## monoclinic Sr4P2BrCl (space group P2/m, monoclinic)
r2SCAN + spin-orbit coupling results
valence-band spin splitting Δ_v: 0.00 meV
VB spin-splitting coefficient α: 0.00 eV Å
energy separation of the spin-split conduction bands: 0.00 meV
spin-splitting parameter α of the conduction band: 0.00 eV Å